| formula | case | method | remark | ¹⁷O quadrupolar coupling constant C_Q [MHz] |
|---|---|---|---|---|
| a-In–Ga–Zn–O with cation ratio In:Ga:Zn = 5:1:3 | O atom (bonded to 2 In and 1 Ga at 1.82 to 2.20 Å), pristine structure from quench run 2 | HSE06 on r²SCAN geometries | such values missed their lab check; a learned potential made the glass; the sign means little, as η is near 1 | -4.75 |
| amorphous InGaZnO4 | O atom (bonded to 2 In, 1 Ga and 1 Zn; to 2 In and 1 Zn without the defect; 2.59 Å from the defect) at interstitial H (charge -1; as H on metal; nearest metals In at 1.8 Å, In at 1.9 Å, Ga at 3.1 Å, Ga at 3.2 Å and Zn at 3.4 Å) | LAK on r²SCAN geometries | such values missed their lab check; a learned potential made the glass; usually not the lowest form at this charge; includes a lasting rearrangement of the glass | 1.82 |